Computed values

1. H interstitial in amorphous InGaZnO4, sample #3, 168 atoms: HISS + transition-state theory with r2SCAN prefactors (remark: a learned potential made the glass; the activation energy is too high, to judge by measurements; the highest saddle's energy is only estimated) activation energy of the defect's diffusivity (charge +1, 100 to 400 °C) 1.82 eV, log10 of the diffusivity's Arrhenius prefactor in cm²/s (charge +1, 100 to 400 °C) -1.2
2. H interstitial in 2:1:1 (In:Ga:Zn) amorphous In-Ga-Zn oxide, sample #1, 171 atoms: DD-PBE0 + transition-state theory with r2SCAN prefactors (remark: a learned potential made the glass; the activation energy is too high, to judge by measurements) activation energy of the defect's diffusivity (charge +1, 100 to 400 °C) 1.11 eV, log10 of the diffusivity's Arrhenius prefactor in cm²/s (charge +1, 100 to 400 °C) -1.1
3. an O vacancy in amorphous In-Zn oxide (In:Zn = 1:1), 162-atom sample no. 7: r2SCAN + transition-state theory (remark: a learned potential made the glass; not checked against measurements; corrected for the glass's own relaxation) activation energy of the defect's diffusivity (charge +2, 100 to 400 °C) 1.27 eV, log10 of the diffusivity's Arrhenius prefactor in cm²/s (charge +2, 100 to 400 °C) -1.6
4. H interstitial in 3:2:1 (In:Ga:Zn) amorphous In-Ga-Zn oxide, average over samples: DD-PBE0 + transition-state theory with r2SCAN prefactors (remark: a learned potential made the glass; the activation energy is too high, to judge by measurements) activation energy of the defect's diffusivity (charge +1, 100 to 400 °C) 1.19 eV
5. H interstitial in 3:1:2 (In:Ga:Zn) amorphous In-Ga-Zn oxide, average over samples: r2SCAN + transition-state theory (remark: a learned potential made the glass; the activation energy is too high, to judge by measurements) activation energy of the defect's diffusivity (charge +1, 100 to 400 °C) 1.21 eV
6. interstitial H in amorphous In-Ga-Zn oxide (In:Ga:Zn = 1:1:2), 162-atom sample no. 5: HISS + transition-state theory with r2SCAN prefactors (remark: a learned potential made the glass; the activation energy is too high, to judge by measurements) activation energy of the defect's diffusivity (charge +1, 100 to 400 °C) 1.32 eV, log10 of the diffusivity's Arrhenius prefactor in cm²/s (charge +1, 100 to 400 °C) -1.4
7. H interstitial in 2:1:2 (In:Ga:Zn) amorphous In-Ga-Zn oxide, sample #2, 161 atoms: r2SCAN + transition-state theory (remark: a learned potential made the glass; the activation energy is too high, to judge by measurements) activation energy of the defect's diffusivity (charge +1, 100 to 400 °C) 1.43 eV, log10 of the diffusivity's Arrhenius prefactor in cm²/s (charge +1, 100 to 400 °C) -1.0
8. an O vacancy in amorphous In-Zn oxide (In:Zn = 1:5), 150-atom sample no. 6: HSE06 (relaxed in HSE06) + transition-state theory with r2SCAN prefactors (remark: a learned potential made the glass; not checked against measurements) activation energy of the defect's diffusivity (charge +2, 100 to 400 °C) 1.06 eV, log10 of the diffusivity's Arrhenius prefactor in cm²/s (charge +2, 100 to 400 °C) -2.1
9. a-In-Zn-O (In:Zn = 2:1) containing an H_i defect, sample #6, 168 atoms: HSE06 + transition-state theory with r2SCAN prefactors (remark: a learned potential made the glass; the activation energy is too high, to judge by measurements) activation energy of the defect's diffusivity (charge +1, 100 to 400 °C) 0.97 eV, log10 of the diffusivity's Arrhenius prefactor in cm²/s (charge +1, 100 to 400 °C) -2.0
10. H interstitial in 2:3:1 (In:Ga:Zn) amorphous In-Ga-Zn oxide, average over samples: HSE06 (relaxed in HSE06) + transition-state theory with r2SCAN prefactors (remark: a learned potential made the glass; the activation energy is too high, to judge by measurements) activation energy of the defect's diffusivity (charge +1, 100 to 400 °C) 1.35 eV
11. oxygen vacancy in amorphous In–Ga–Zn–O (In:Ga:Zn = 3:1:1), sample #4, 168 atoms: HSE06 + transition-state theory with r2SCAN prefactors (remark: a learned potential made the glass; not checked against measurements; the highest saddle's energy is only estimated) activation energy of the defect's diffusivity (charge +2, 100 to 400 °C) 1.20 eV, log10 of the diffusivity's Arrhenius prefactor in cm²/s (charge +2, 100 to 400 °C) -1.7
12. oxygen vacancy in amorphous Ga–Zn–O (Ga:Zn = 5:1), average over samples: HSE06 (relaxed in HSE06) + transition-state theory with r2SCAN prefactors (remark: a learned potential made the glass; not checked against measurements) activation energy of the defect's diffusivity (charge +2, 100 to 400 °C) 1.63 eV
13. oxygen vacancy in amorphous In–Ga–Zn–O (In:Ga:Zn = 1:3:6), sample #3, 154 atoms: HSE06 + transition-state theory with r2SCAN prefactors (remark: a learned potential made the glass; not checked against measurements) activation energy of the defect's diffusivity (charge +2, 100 to 400 °C) 1.52 eV, log10 of the diffusivity's Arrhenius prefactor in cm²/s (charge +2, 100 to 400 °C) -1.0
14. an O vacancy in amorphous Ga-Zn oxide (Ga:Zn = 1:2), 156-atom sample no. 3: HSE06 + transition-state theory with r2SCAN prefactors (remark: a learned potential made the glass; not checked against measurements; corrected for the glass's own relaxation) activation energy of the defect's diffusivity (charge +2, 100 to 400 °C) 1.26 eV, log10 of the diffusivity's Arrhenius prefactor in cm²/s (charge +2, 100 to 400 °C) -1.3
15. an O vacancy in amorphous In-Ga-Zn oxide (In:Ga:Zn = 5:1:6), 162-atom sample no. 2: HISS + transition-state theory with r2SCAN prefactors (remark: a learned potential made the glass; not checked against measurements; corrected for the glass's own relaxation) activation energy of the defect's diffusivity (charge +2, 100 to 400 °C) 1.66 eV, log10 of the diffusivity's Arrhenius prefactor in cm²/s (charge +2, 100 to 400 °C) -0.2
16. an O vacancy in amorphous Ga2O3, 180-atom sample no. 5: HSE06 + transition-state theory with r2SCAN prefactors (remark: a learned potential made the glass; not checked against measurements) activation energy of the defect's diffusivity (charge +2, 100 to 400 °C) 2.05 eV, log10 of the diffusivity's Arrhenius prefactor in cm²/s (charge +2, 100 to 400 °C) -0.2
17. oxygen vacancy in amorphous In–Ga–Zn–O (In:Ga:Zn = 4:2:3), sample #6, 168 atoms: r2SCAN + transition-state theory (remark: a learned potential made the glass; not checked against measurements; corrected for the glass's own relaxation) activation energy of the defect's diffusivity (charge +2, 100 to 400 °C) 1.34 eV, log10 of the diffusivity's Arrhenius prefactor in cm²/s (charge +2, 100 to 400 °C) -1.8
18. interstitial H in amorphous In-Ga oxide (In:Ga = 1:1), 180-atom sample no. 8: HISS + transition-state theory with r2SCAN prefactors (remark: a learned potential made the glass; the activation energy is too high, to judge by measurements; the highest saddle's energy is only estimated) activation energy of the defect's diffusivity (charge +1, 100 to 400 °C) 1.72 eV, log10 of the diffusivity's Arrhenius prefactor in cm²/s (charge +1, 100 to 400 °C) -0.5
19. interstitial H in amorphous Ga-Zn oxide (Ga:Zn = 1:1), 162-atom sample no. 2: DD-PBE0 + transition-state theory with r2SCAN prefactors (remark: a learned potential made the glass; the activation energy is too high, to judge by measurements) activation energy of the defect's diffusivity (charge +1, 100 to 400 °C) 1.15 eV, log10 of the diffusivity's Arrhenius prefactor in cm²/s (charge +1, 100 to 400 °C) -1.2
20. a-Ga-Zn-O (Ga:Zn = 1:5) containing an H_i defect, sample #1, 150 atoms: DD-PBE0 + transition-state theory with r2SCAN prefactors (remark: a learned potential made the glass; the activation energy is too high, to judge by measurements) activation energy of the defect's diffusivity (charge +1, 100 to 400 °C) 1.43 eV, log10 of the diffusivity's Arrhenius prefactor in cm²/s (charge +1, 100 to 400 °C) -0.7
21. a-In-Ga-O (In:Ga = 3:1) containing an H_i defect, average over samples: HISS + transition-state theory with r2SCAN prefactors (remark: a learned potential made the glass; the activation energy is too high, to judge by measurements) activation energy of the defect's diffusivity (charge +1, 100 to 400 °C) 1.29 eV
22. an O vacancy in amorphous In-Ga oxide (In:Ga = 1:5), 180-atom sample no. 5: HSE06 + transition-state theory with r2SCAN prefactors (remark: a learned potential made the glass; not checked against measurements) activation energy of the defect's diffusivity (charge +2, 100 to 400 °C) 1.47 eV, log10 of the diffusivity's Arrhenius prefactor in cm²/s (charge +2, 100 to 400 °C) -1.2
23. an O vacancy in amorphous In-Ga-Zn oxide (In:Ga:Zn = 1:1:4), mean over samples: r2SCAN + transition-state theory (remark: a learned potential made the glass; not checked against measurements) activation energy of the defect's diffusivity (charge +2, 100 to 400 °C) 1.39 eV
24. H interstitial in amorphous In2O3, sample #2, 180 atoms: HSE06 (relaxed in HSE06) + transition-state theory with r2SCAN prefactors (remark: a learned potential made the glass; the activation energy is too high, to judge by measurements) activation energy of the defect's diffusivity (charge +1, 100 to 400 °C) 1.18 eV, log10 of the diffusivity's Arrhenius prefactor in cm²/s (charge +1, 100 to 400 °C) -1.8
25. interstitial H in amorphous In-Ga-Zn oxide (In:Ga:Zn = 1:3:2), 168-atom sample no. 2: HSE06 (relaxed in HSE06) + transition-state theory with r2SCAN prefactors (remark: a learned potential made the glass; the activation energy is too high, to judge by measurements) activation energy of the defect's diffusivity (charge +1, 100 to 400 °C) 1.37 eV, log10 of the diffusivity's Arrhenius prefactor in cm²/s (charge +1, 100 to 400 °C) -0.7
26. interstitial H in amorphous In-Ga oxide (In:Ga = 2:1), 180-atom sample no. 1: r2SCAN + transition-state theory (remark: a learned potential made the glass; the activation energy is too high, to judge by measurements) activation energy of the defect's diffusivity (charge +1, 100 to 400 °C) 1.35 eV, log10 of the diffusivity's Arrhenius prefactor in cm²/s (charge +1, 100 to 400 °C) -1.2
27. an O vacancy in amorphous In-Zn oxide (In:Zn = 1:3), 153-atom sample no. 1: HSE06 + transition-state theory with r2SCAN prefactors (remark: a learned potential made the glass; not checked against measurements) activation energy of the defect's diffusivity (charge +2, 100 to 400 °C) 0.84 eV, log10 of the diffusivity's Arrhenius prefactor in cm²/s (charge +2, 100 to 400 °C) -1.8
28. oxygen vacancy in amorphous In–Zn–O (In:Zn = 5:1), sample #4, 174 atoms: r2SCAN + transition-state theory (remark: a learned potential made the glass; not checked against measurements; corrected for the glass's own relaxation) activation energy of the defect's diffusivity (charge +2, 100 to 400 °C) 1.32 eV, log10 of the diffusivity's Arrhenius prefactor in cm²/s (charge +2, 100 to 400 °C) -0.9
29. H interstitial in 4:1:1 (In:Ga:Zn) amorphous In-Ga-Zn oxide, sample #6, 174 atoms: HSE06 + transition-state theory with r2SCAN prefactors (remark: a learned potential made the glass; the activation energy is too high, to judge by measurements) activation energy of the defect's diffusivity (charge +1, 100 to 400 °C) 1.65 eV, log10 of the diffusivity's Arrhenius prefactor in cm²/s (charge +1, 100 to 400 °C) 0.1
30. H interstitial in 1:2:1 (In:Ga:Zn) amorphous In-Ga-Zn oxide, sample #5, 171 atoms: DD-PBE0 + transition-state theory with r2SCAN prefactors (remark: a learned potential made the glass; the activation energy is too high, to judge by measurements; the highest saddle's energy is only estimated) activation energy of the defect's diffusivity (charge +1, 100 to 400 °C) 1.13 eV, log10 of the diffusivity's Arrhenius prefactor in cm²/s (charge +1, 100 to 400 °C) -1.7